Calculated properties

Hf2N7W5 [C2/m] by DFT-PBE (remark: doubtful) → energy of formation -0.37 eV/atom
Al8Cu2PtRu [C222] by DFT-PBE (remark: doubtful: it includes the strain energy of another functional's geometry) → energy of formation -0.36 eV/atom
CuPt-ordered In2PAs [R3m] by PBE+D3 (remark: doubtful: it includes the strain energy of another functional's geometry) → energy of formation -0.25 eV/atom
Li6NaSc [R-3m] by PET-OMat-S (machine-learned potential) → energy of formation 0.14 eV/atom
CdK2Sb2Sr [Pmc21] by DFT-PBE (remark: doubtful: it includes the strain energy of another functional's geometry) → energy of formation -0.62 eV/atom
WMoO6 [P4mm] by DFT-PBE → energy of formation -2.04 eV/atom
sodium hydrosulfide [R3m] by PET-OMAD-S+D3(BJ) (machine-learned potential) → energy of formation -0.80 eV/atom; vs observed: NaSH (R-3m): formation enthalpy -56.5 kcal/mol (298 K)
AsMo6Si [Pm-3] by revPBE (remark: doubtful: it includes the strain energy of another functional's geometry) → energy of formation -0.16 eV/atom